Calculated properties

| compound | symmetry | case | functional | remark | result |
|---|---|---|---|---|---|
| HfO2 (Pca2₁) doped with Ti at 12.5% of the cation sublattice | - | clamped to the polar phase's (001) plane at -2% biaxial strain, in its own lowest orientation, one quasi-random Hf28Ti4O64 cell | r²SCAN+rVV10 | not checked against measurements | minimum pseudocubic lattice parameter 4.878 angstrom; intermediate-length cell edge in the pseudocubic setting 5.108 angstrom; longest pseudocubic lattice parameter 5.230 angstrom |
| Si-O bond breaking by H2O in the water-solvated SiH2(GeH3)-OH cluster model of SiGe | - | 3 further explicit waters, in pure water, associative path | ωB97M-V/C-PCM//B3LYP-D4 | this method missed its lab check | relative Gibbs energy of the pre-reactive complex (25 °C, separated reactants as zero) 18.5 kJ/mol; ΔG(INT) vs. separated reactants (adduct, 25 °C) 97.3 kJ/mol; Gibbs free energy change from the separated reactants to the product complex at 25 °C 17.4 kJ/mol |
| ZrSiO4 | I41/amd | vacancy of Si, charge 0, spin 1, about C1 symmetry, nucleus: Zr with 8 O at 2.03 to 2.46 Å, 3.39 Å from the atom with the most spin | HSE06 | a lower, rearranged state exists; the state is in doubt | quadrupolar coupling constant of ⁹¹Zr -46.0 MHz; asymmetry parameter η 0.25; spin-up minus spin-down electron count in the atom's Voronoi cell 0.007 electrons; integrated s spin density inside the atomic PAW sphere 0.001 electrons; p-orbital spin population in the atom's PAW sphere 0.001 electrons; d contribution to the site's PAW-sphere spin magnetisation 0.002 electrons |
| alpha-cristobalite SiO2 (101) surface bearing 4.9 F per square nanometre | - | ligand transfer F* + CH3OH → OCH3* + HF, which hands OCH3 to a top Si atom (originally bonded to 3 O and 1 F), 1.63 nm² cell | r²SCAN+rVV10 | - | O-Si separation at the saddle point (bond formed in the reaction) 1.73 angstrom; H-F separation at the saddle point (bond formed in the reaction) 1.22 angstrom; r(H-O) at the TS, bond broken 1.13 angstrom; r(F-Si) at the TS, bond broken 2.05 angstrom; lower bound on the imaginary frequency of the transition state 548 cm⁻¹ |
| gaseous SnF(NH2)2 | - | name: diamidofluorotin | G0W0@ωB97X-D3(BJ)//ωB97X-D3(BJ) | not checked against measurements | binding energy of occupied level 7, counted from the highest, with levels of like energy grouped 13.0 eV; binding energy of occupied level 8, counted from the highest, with levels of like energy grouped 13.5 eV; binding energy of occupied level 9, counted from the highest, with levels of like energy grouped 13.8 eV; binding energy of occupied level 10, counted from the highest, with levels of like energy grouped 13.9 eV; binding energy of occupied level 11, counted from the highest, with levels of like energy grouped 14.2 eV; binding energy of occupied level 12, counted from the highest, with levels of like energy grouped 16.5 eV |
| amorphous indium gallium zinc oxide with an atomic ratio of In:Ga:Zn = 5:1:6 | - | O atom (bonded to 1 In and 3 Zn; 2.91 Å from the defect) at an O vacancy holding one H (charge -1; as H on metal; the missing O was bonded to 1 In and 2 Zn; nearest metals Zn at 1.9 Å, Zn at 2.0 Å, In at 2.4 Å, In at 2.7 Å and Zn at 2.8 Å) | r2SCAN | such values missed their lab check; a learned potential made the glass; metals trap two of the electrons, and in HSE06 such forms are almost never as stable as charge +1 | nuclear quadrupole coupling constant C_Q of ¹⁷O 1.09 MHz; electric field gradient asymmetry parameter 0.87 |
| Se-doped BP (F-43m, 3.12% of P sites substituted, 1.3×10²¹ cm⁻³) | - | periodic array of neutral dopants, at the undoped r2SCAN lattice, no spin-orbit coupling | HSE06 on r²SCAN geometries | not checked against measurements | n/ND 1; calculated band gap Eg of the undoped host 1.961 eV |
| V_O defect in the interface region of SiO2 on Ge(001) | - | 0.5 Å into the amorphous SiO2 from interface 1, total charge 0, reaction: Si-Ge + H2O → Si-OH + H-Ge | r2SCAN | one path at one site in one model; may include a change elsewhere in the stack; more than one step, with one saddle converged; only H's modes are counted, with one too many at the saddle; not checked against measurements | ΔZPE of the forward barrier for H -0.085 eV; ZPE correction to the forward barrier (D) -0.060 eV; ZPE(transition state) − ZPE(final state) for hydrogen 0.017 eV; ΔE_ZPE,rev (D) 0.012 eV; zero-point energy of the products minus that of the reactants, with hydrogen -0.101 eV; zero-point vibrational energy (ZPVE) correction to the energy of reaction, deuterium case -0.072 eV |
| dissociation of adsorbed cyclo[CCHCHCHCHCH] into cyclo[CCCHCHCHCH]* and H* on Si/Ti-terminated Ti5Si3(0001) | - | - | rev-vdW-DF2 | this method missed its lab check; the program warned about an electronic state | activation energy from the adsorbed reactant 0.59 eV |
| monoclinic hafnium oxide | P21/c, monoclinic | substitutional Lu impurity at the Hf site neighboring a substitutional In impurity at the Hf site (LuHf–InHf), net spin 0 μB at charge 0 and 1 μB at charge -1 | HSE06 | one charge is never the lowest (negative U); the carrier changes its orbital on the way; one vibration describes it poorly; the host also self-traps holes; such barriers missed their lab check, and real ones can be far lower | ΔEb for hole capture, q = -1 (classical, from potential energy curves along the configuration coordinate) 0.43 eV |
| amorphous ZrF4 | - | reaction Zr* + NH3(g) → Zr(NH3)* at a top Zr atom (originally bonded to 6 F), 1.39 nm² cell | HSE06-D3(BJ)//r²SCAN+rVV10 | not checked against measurements; one site of one small amorphous model | reaction energy ΔE for taking up the ligand -1.57 eV |
| Rh(CH2CHCH2)(CO)2 + CH3CH2OH → Rh(CH3CH2O)(CO)2 + CH3CHCH2 (gas-phase protonolysis) | - | - | ωB97X-D3(BJ) | - | entropy of reaction at 298 K and 1 bar 11.8 J/(mol K); ΔZPVE from reactants to products -6.1 kJ/mol |
| GaCl2(H2O)–OGa(OH)2(H2O) in an aqueous environment | - | before any attack on the bond shown by the dash | B3LYP-D4/C-PCM | - | Ga–O distance to the leaving group 1.914 angstrom |
| unfunctionalized RuO2(110) | - | ordered monolayer of the thiol C12H26S (R-SH → RS* + H*, R = dodecyl, H* on a surface anion), 3.4 molecules per nm², 2 per cell | optB88-vdW on rev-vdW-DF2 geometries | not checked against measurements; r2SCAN+rVV10's magnetism here may be an artefact; noisy by about 0.05 eV | Φ_bare 5.76 eV |
| reaction Rh(hfac)(CO)2* + O* → Rh(CF3C(O)CC(CF3)O)(CO)2* + OH* on Rh(211) precovered with 5.6 O per nm² | - | 1.78 nm² cell, hfac: hexafluoroacetylacetonate | rev-vdW-DF2 | this method missed its lab check on clean surfaces' barriers; the layer rearranges into a higher form than its reference, and a lower one may exist | E_act vs. separately adsorbed reactants 2.03 eV |
| H3PO4-induced Zr–O bond scission in ZrF3-OSi(OH)3 (a cluster representing zirconium silicate) in water | - | 3 further explicit waters, etchant at 1 mol/L, a path on which the metal first binds the new group | LC-ωPBE-D3(BJ)/SMD//B3LYP-D4 | this method missed its lab check; includes the metal's uptake of water; the metal may hold too few waters; forms with a further bridge, which can be much lower, were left out | Gibbs free energy change from the separated reactants to the product complex at 25 °C -80.4 kJ/mol |